P4O3S6 in No. 11, sulfur on the phosphorus site (S_P)
functional: the study of a defect in HSE06 (with r2SCAN+rVV10's lattice and size correction)
donor level below the CBM (HSE06): 3.13 eV
acceptor transition level of the defect above the valence band maximum (HSE06): 2.01 eV
depth of the deepest CTL from the closest band edge (HSE06 hybrid functional): 2.01 eV

InGaSeS in No. 164
functional: QSGW with the vertex
Eg (QSGW with vertex corrections): 2.20 eV
Eg^dir (QSGW + vertex): 2.20 eV

K2WO4 in No. 12
functional: hybrid DFT (HSE06)
calculated minimum direct band gap: 6.48 eV
calculated band gap with SOC: 6.27 eV

Y2ZrO5 in No. 14
functional: DFT (r2SCAN)
volume: 13.4 Å^3/atom

ZnMnTi2O6 in No. 146
functional: r2SCAN+U
enthalpy of formation: -2.75 eV per atom

ThFe3Al2 in No. 191, (10-10) surface
functional: DFT (r2SCAN)
surface energy per unit area: 1.73 J/m²

Na2Pb2S3 in No. 166, (01-18) surface
functional: r2SCAN+rVV10
surface energy per unit area: 0.43 J/m²

Li2CaGeO4 in No. 121
functional: hybrid DFT (HSE06)
net spin moment: 0.00 Bohr magnetons per atom

Lu3Pd4 in No. 148, (4-3-11) surface
functional: r2SCAN+rVV10
surface energy per unit area: 1.59 J/m²

Sc2Mg in No. 63
functional: DFT (r2SCAN)
calculated bandgap: 0.00 eV

SrMgF4 in Cmc21
functional: hybrid DFT (HSE06)
calculated bandgap: 9.23 eV

Sr4MnPdO8 in No. 65
functional: DFT (r2SCAN)
remark: the magnetic order is undecided
net spin moment: 0.22 Bohr magnetons per atom

CaNiSi2O6 clinopyroxene
functional: hybrid DFT (HSE06)
calculated bandgap: 5.95 eV

FeSb2Se4 in R-3m
functional: r2SCAN+rVV10
interlayer sliding barrier: 1.79 meV/Å^2
interlayer sliding barrier (at the harder gap if there are two): 1.79 meV/Å^2

KOs2O6 in No. 2
functional: r2SCAN+rVV10
theoretical density: 7.85 g/cm3
formation energy ΔEcp relative to the most competing phases: -36 meV/atom
cohesion energy: 5.28 eV per atom
total density of states (TDOS) at EF: 0.27 per eV per atom

Li4FeNbW2O12 in No. 1, neutral oxygen vacancy (V_O), O-rich limit
functional: DFT (r2SCAN)
energy of formation: 3.84 eV

CaCu5 in No. 191
functional: DFT (r2SCAN)
enthalpy of formation: -0.12 eV per atom

NaZnGe in No. 187
functional: DFT (r2SCAN)
volume: 19.3 Å^3/atom

Ta4Nb4Ru in No. 12, (40-3) surface
functional: DFT (r2SCAN)
E_vac − EF: 4.62 eV

Sc3AsS2 in No. 71
functional: DFT (r2SCAN)
shear modulus μ: 63 GPa
modulus of elasticity in tension: 155 GPa

La3AlSe6 in No. 36
functional: hybrid DFT (HSE06)
net spin moment: 0.00 Bohr magnetons per atom

YCuTeS in No. 14
functional: r2SCAN+rVV10
net spin moment: 0.00 Bohr magnetons per atom

SrPtSi2 in No. 63, (131) surface
functional: r2SCAN+rVV10
E_vac − EF: 3.64 eV

CaLa4N4 in I4/m, face: (0 0 1)
functional: r2SCAN+rVV10
contribution of {001} to the surface area of the equilibrium crystal shape (ECS): 3 %